First-principles data

1. 6 µm thick, 1×10¹⁶ cm⁻³ doped wurtzite GaN drift region: PBEsol energy above the binaries 0.0 meV per atom